DFT results

compound & symmetry & theory & gravimetric Li capacity (1.5 V lower cut-off) [mAh/g] \\
\hline
orthorhombic O2 Rb2 Sn1 & No. 19 & DFT (r2SCAN) & 0 \\